Simulation summary

Within detailed balance with unit sticking on rev-vdW-DF2, SiBr4 adsorbed on Si-terminated HfSi(210) (axes b < c < a) (remark: this method missed its lab check on binding energies) is found to have a log10 of the desorption rate constant in s⁻¹ (200 °C) of 7.3, a log10 of the desorption rate constant in s⁻¹ (300 °C) of 8.8 and a log10 of the desorption rate constant in s⁻¹ (400 °C) of 9.8.

A metal with a share of the trapped electrons at an O vacancy (charge 0) in amorphous multicomponent oxide with In, Ga and Zn cations in a mole ratio of 1:1:2 was studied in LAK on r2SCAN geometries (remark: such values missed their lab check; a learned potential made the glass; some sites may ionize in a larger cell; most sites include a lasting rearrangement of the glass), where its size of the quadrupole coupling C_Q of ⁶⁷Zn (mean over 5 sites where that is Zn) equals 22.3 MHz, its size of the quadrupole coupling C_Q of ⁶⁷Zn (lowest of 5 sites where that is Zn) equals 9.2 MHz, its size of the quadrupole coupling C_Q of ⁶⁷Zn (highest of 5 sites where that is Zn) equals 40.1 MHz and its scatter (1σ) of the size of the quadrupole coupling C_Q of ⁶⁷Zn (over 5 sites where that is Zn) equals 15.3 MHz.

Within GGA-PBEsol, a B$_\text{In}$ center in bixbyite diindium trioxide (C2-symmetric In site, neutral, B relaxed off the site, like an interstitial beside a vacancy) is found to have an on-site force constant of B (softest direction) of 15.2 eV/Å², an on-site force constant of B (intermediate direction) of 35.0 eV/Å² and an on-site force constant of B (stiffest direction) of 38.7 eV/Å².

aqueous-phase scission of the scandium–oxygen bond in ScF$_2$(H$_2$O)-OSc(OH)$_2$(H$_2$O) (a molecular model for Sc$_2$O$_3$) by the F⁻ ion (3 further explicit waters, etchant at 1 mol/L, a path on which the metal first binds the new group) was studied in ωB97M-V/C-PCM//B3LYP-D4 (remark: this method missed its lab check; the metal has fewer neighbors than in many solids, so may react far more easily than its film; the metal may hold too few waters; ωB97M-V's barriers on metals are below measured ones; forms with a further bridge, which can be much lower, were left out), where its Gibbs energy barrier at 25 °C (largest rise from the reactants or any minimum reached first) equals 64.6 kJ/mol and its log10 of the Eyring rate per bond in s⁻¹ (25 °C, 1 mol/L of etchant) equals 1.5.

Within LAK on r2SCAN geometries, a Ga atom (bonded to 4 O at 1.82 to 1.88 Å) in amorphous form of InGaZnO$_4$ (defect-free, quenched sample 6) (remark: such values missed their lab check; a learned potential made the glass; the sign means little, as η is near 1) is found to have a quadrupole coupling C_Q of ⁷¹Ga of -13.5 MHz.

Bis(cyclopentadienyl)ruthenium adsorbed on a full inhibitor layer of ethanol (bound by EtOH → C2H5O* + ½ H2; 4.7 per nm²) on Cu (111), bare (1.48 nm² cell, gas at 10 Pa) was studied in transition-state theory on optB88-vdW//r2SCAN+rVV10 (remark: not checked against measurements; the inhibitors move aside, over an unknown barrier; with estimated vibrations), where its log10 of the equilibrium fractional coverage by the intact molecule, ignoring reactions (250 °C) equals -6.4.

Within binary-encounter-Bethe (BEB) theory on Hartree-Fock orbitals with an ωB97M-V threshold, gaseous C6F5 (name: pentafluorophenyl radical) (remark: not checked against measurements; its ionization threshold is unsure) is found to have an electron-impact ionization rate coefficient (Maxwellian electrons, kT = 2 eV) of 1.6e-16 m³/s, an electron-impact ionization rate coefficient (Maxwellian electrons, kT = 3 eV) of 1.3e-15 m³/s, an electron-impact ionization rate coefficient (Maxwellian electrons, kT = 5 eV) of 9.5e-15 m³/s and an electron-impact ionization rate coefficient (Maxwellian electrons, kT = 10 eV) of 5.9e-14 m³/s.

an excess Li atom in non-crystalline Ti$_{37}$Al$_{27}$C$_{36}$ (relaxed from the largest voids, mean over sites) was studied in r²SCAN (remark: this method missed its lab check; a learned potential made the glass; single hops understate the barrier to diffusion), where its barrier of the easiest single hop equals 0.95 eV and its solution energy at the easiest hop's saddle (against bulk Li) equals 1.12 eV.

Within scalar-relativistic ωB97M-V, an isolated neutral C–Ta atom pair (lowest electronic state found, head-on collision, by centre-of-mass energy) (remark: not checked against measurements; lacks spin-orbit coupling, which matters here) is found to have a distance of closest approach (at 1 eV) of 1.338 Å, a distance of closest approach (at 3 eV) of 1.296 Å, a distance of closest approach (at 10 eV) of 1.196 Å, a distance of closest approach (at 30 eV) of 1.045 Å and a distance of closest approach (at 100 eV) of 0.835 Å.

Al8Mo3 [C2/m] (0.2 at.% excess Mo, cell with β = 101°) was studied in RPBE + transition-state theory with r2SCAN vibrations (remark: the same calculation in r2SCAN missed its lab check on diffusion in compounds; a lower path may exist), where its Arrhenius activation energy at 300 °C of the net-transport (not tracer) diffusivity of whole formula units (along b) equals 2.06 eV, its log10 of the net-transport (not tracer) diffusivity of whole formula units in cm²/s at 100 °C (along b) equals -32.7, its log10 of the net-transport (not tracer) diffusivity of whole formula units in cm²/s at 300 °C (along b) equals -22.9 and its log10 of the net-transport (not tracer) diffusivity of whole formula units in cm²/s at 400 °C (along b) equals -20.3.

Within GGA-PBEsol, wurtzite AlN alloyed with Ga and Gd at 16.7% and 16.7% of the cation sites, respectively (stress-free, one quasi-random Al32Ga8Gd8N48 cell) (remark: the same calculation in r2SCAN+rVV10 missed its lab check) is found to have an electromechanical coupling kt² of 7.6 %.

Within PBE0-D3(BJ) on r2SCAN+rVV10 geometries, the reaction Si-H + CH3OH → Si-OCH3 + H2 of one molecule with one Si-H bond in amorphous SiN:H network in which H makes up 20% of the atoms (Si$_{44}$N$_{62}$H$_{26}$ cell) (at one 1.48 Å bond picked for a low transition state, with the attacked Si bonded to 1 H and 3 N, and the leaving H to 1 Si) (remark: the glass is a bond-switching model) is found to have a calculated gap of the cell at Γ (before the molecule comes) of 5.20 eV, a calculated gap of the cell at Γ (with the molecule beside it, before it reacts) of 5.21 eV, a calculated gap of the cell at Γ (at the transition state) of 5.22 eV and a calculated gap of the cell at Γ (in the product) of 5.20 eV.